Compound & Space group & Theory & Volume per atom [Å^3/atom] \\
\hline
AsGa5InSb5 & P3m1 & r2SCAN & 29 \\